A two-dimensional (2D) nanosheet of 3R-gallium selenide (2 layers) was studied in rev-vdW-DF2, where its mean distance to the nearest neighbour equals 2.469 Å, its height between the outermost atoms equals 12.86 Å and its mean spacing of the layers equals 8.040 Å.
Within DFT (PBEsol), a (10-10)-oriented surface of ZrMoP (No. 189) (6.0 Å film) is found to have a mean distance to the nearest neighbour of 2.548 Å, a distance between the film's outermost nuclei of 4.489 Å and a shortest distance between two atoms of 2.410 Å.